First-principles data

Q: What does rev-vdW-DF2 give for gaseous SnC2H6S, the monomer of Sn3(Me)6S3 (corresponding to the crystal of space group P43212 with a primitive cell of 4 formula units)?
A: The smallest harmonic vibrational wavenumber ν̃_min is 41 cm-1.